DFT results

crystal, system, theory, remark, result
(110)-oriented molybdenum with 1.2 × 10¹⁴ fluorine atoms/cm² added to its bare surface, "recoil ejection of F from the surface, F recoil perpendicular to and away from the surface, outermost site, 3 F–Mo surface bonds, cell area 0.84 nm², 0 K", r2SCAN molecular dynamics, "this method missed its lab check on differences between elements' cohesive energies; the fragment may still share charge with the slab where its flight was stopped; from the kinematics of one elastic head-on hit from behind, so not a sputtering threshold", binary-collision lower limit on the He ion energy needed for the threshold recoil 9.23 eV; binary-collision lower limit on the Ne ion energy needed for the threshold recoil 5.31 eV; binary-collision lower limit on the Ar ion energy needed for the threshold recoil 6.07 eV; binary-collision lower limit on the Kr ion energy needed for the threshold recoil 8.80 eV; binary-collision lower limit on the Xe ion energy needed for the threshold recoil 12.0 eV; electron beam energy at the knock-on threshold 44.0 keV
polar o-Hf0.5Zr0.5O2 with 6.25% of the cations replaced by Er and 1.56% of the O sites left vacant as compensation, "epitaxial constraint: polar phase (111), biaxial strain +2%, orientation of lowest energy for this phase, 1 SQS, Hf15Zr15Er2O63", LDA, not checked against measurements, short lattice constant of the pseudocubic cell 5.053 Å; second-longest pseudocubic lattice parameter 5.075 Å; largest pseudocubic lattice parameter 5.242 Å
"initially bare anatase TiO2(001), after adsorbing 0.8 HBr per nm²", 1.28 nm² cell, r2SCAN+rVV10, "a rebuilt layer, which a real surface needn't reach; the starting surface has a lower form", mean net atomic charge (Bader) of added Br with 2 Ti neighbors -0.59 e; average Br-Ti distance for added Br with 2 bonded Ti neighbors 2.631 Å
near-interface hydrogen interstitial in a-Al2O3/bixbyite-In2O3(001), "2.1 Å from interface 1 on the bixbyite In2O3 side, q = +1: bonded to 1 O, q = -1: bonded to 1 In", r2SCAN, one site in one model; one charge is only metastable; not converged with the cell's size; its depth differs with its charge; the same calculation in HSE06 missed its lab check, +1/-1 transition level above the VBM of bixbyite In2O3 2.96 eV